DFT results

## gas-phase formation of Ru(HCOO)Cl(CO)₃ and HCl from RuCl₂(CO)₃ and HCOOH by protonolysis
transition-state theory with Eckart tunneling on PW6B95-D3(BJ)//ωB97X-D3(BJ) results
remark: the same calculation in ωB97M-V missed its lab check on rates; overstated, as the saddle lies below the reactants
log₁₀[k∞(100 °C)/(cm³ molec⁻¹ s⁻¹)]: -11.8
log₁₀[k∞(200 °C)/(cm³ molec⁻¹ s⁻¹)]: -12.5
log₁₀[k∞(300 °C)/(cm³ molec⁻¹ s⁻¹)]: -12.9
log₁₀[k∞(400 °C)/(cm³ molec⁻¹ s⁻¹)]: -13.2

## protolytic cleavage of a ligand from SnCl₄ by (CH₃)₂NNH₂ yielding Sn(CH₃N(CH₃)NH)Cl₃ and HCl in the gas phase
transition-state theory with Eckart tunneling on PBE0-D3(BJ)//ωB97X-D3(BJ) results
remark: the same calculation in ωB97M-V missed its lab check on rates
log₁₀[k∞(100 °C)/(cm³ molec⁻¹ s⁻¹)]: -20.5
log₁₀[k∞(200 °C)/(cm³ molec⁻¹ s⁻¹)]: -19.3
log₁₀[k∞(300 °C)/(cm³ molec⁻¹ s⁻¹)]: -18.5
log₁₀[k∞(400 °C)/(cm³ molec⁻¹ s⁻¹)]: -17.9

## vapor-phase ligand metathesis of SiH₂F₂ with AlH₃ giving SiH₃F and AlH₂F
transition-state theory with Eckart tunneling on PBE0-D3(BJ)//ωB97X-D3(BJ) results
remark: not checked against measurements; overstated, as the saddle lies below the reactants
log₁₀[k∞(100 °C)/(cm³ molec⁻¹ s⁻¹)]: -11.5
log₁₀[k∞(200 °C)/(cm³ molec⁻¹ s⁻¹)]: -11.8
log₁₀[k∞(300 °C)/(cm³ molec⁻¹ s⁻¹)]: -12.0
log₁₀[k∞(400 °C)/(cm³ molec⁻¹ s⁻¹)]: -12.1

## gas-phase oxidative addition Rh(hfac)(CO)₂ + SiH₂Cl₂ → RhH(SiHCl₂)(hfac)(CO)₂, hfac: hexafluoroacetylacetonate
transition-state theory with Eckart tunneling on ωB97M-V//ωB97X-D3(BJ) results
remark: this method missed its lab check on rates; may be far slower at low pressure
log₁₀[k∞(100 °C)/(cm³ molec⁻¹ s⁻¹)]: -22.1
log₁₀[k∞(200 °C)/(cm³ molec⁻¹ s⁻¹)]: -20.7
log₁₀[k∞(300 °C)/(cm³ molec⁻¹ s⁻¹)]: -19.8
log₁₀[k∞(400 °C)/(cm³ molec⁻¹ s⁻¹)]: -19.1